Relaxed structures from a DFT study of a free-standing 1.86 nm thick (101) film of Ru2Al3 (I4/mmm); 31 atomic layers, both faces Al-terminated and cut 0.58 Å above the next Al layer

They can include metastable forms, forms that only their symmetry keeps from distorting, and reference structures, such as a clean host or a free molecule. Many lattices were held, and may come from another functional.

A film (19 Al and 12 Ru atoms), relaxed in PBEsol:
31
Lattice="3.076 0 0 1.538 7.303 0 0 0 33" pbc="T T F"
Al 3.076 3.738 7.791
Al 3.076 6.812 8.109
Ru 1.538 2.033 8.705
Ru 1.538 5.137 9.223
Al 3.076 0.537 9.975
Al 3.076 3.227 10.486
Al 3.076 5.929 11.08
Ru 1.538 1.452 11.716
Ru 1.538 4.374 12.293
Al 1.538 7.189 12.924
Al 3.076 2.589 13.518
Al 3.076 5.294 14.07
Ru 1.538 0.791 14.688
Ru 1.538 3.751 15.314
Al 1.538 6.537 15.914
Al 3.076 1.943 16.5
Al 3.076 4.653 17.086
Ru 1.538 0.136 17.686
Ru 1.538 3.096 18.312
Al 1.538 5.896 18.93
Al 3.076 1.298 19.482
Al 3.076 4.001 20.076
Ru 3.076 6.816 20.707
Ru 1.538 2.435 21.284
Al 1.538 5.261 21.92
Al 3.076 0.66 22.514
Al 3.076 3.35 23.025
Ru 3.076 6.053 23.777
Ru 1.538 1.854 24.295
Al 1.538 4.377 24.891
Al 3.076 0.149 25.209

A film (19 Al and 12 Ru atoms), relaxed in r2SCAN:
31
Lattice="3.076 0 0 1.538 7.303 0 0 0 33" pbc="T T F"
Al 3.076 3.743 7.79
Al 3.076 6.802 8.127
Ru 1.538 2.029 8.686
Ru 1.538 5.132 9.221
Al 3.076 0.542 9.969
Al 3.076 3.226 10.481
Al 3.076 5.938 11.077
Ru 1.538 1.451 11.706
Ru 1.538 4.385 12.29
Al 1.538 7.191 12.921
Al 3.076 2.593 13.512
Al 3.076 5.301 14.069
Ru 1.538 0.789 14.686
Ru 1.538 3.756 15.312
Al 1.538 6.534 15.914
Al 3.076 1.943 16.5
Al 3.076 4.655 17.086
Ru 1.538 0.131 17.688
Ru 1.538 3.097 18.314
Al 1.538 5.889 18.931
Al 3.076 1.294 19.488
Al 3.076 3.999 20.079
Ru 3.076 6.805 20.71
Ru 1.538 2.436 21.294
Al 1.538 5.251 21.923
Al 3.076 0.661 22.519
Al 3.076 3.345 23.031
Ru 3.076 6.058 23.779
Ru 1.538 1.858 24.314
Al 1.538 4.387 24.873
Al 3.076 0.144 25.21
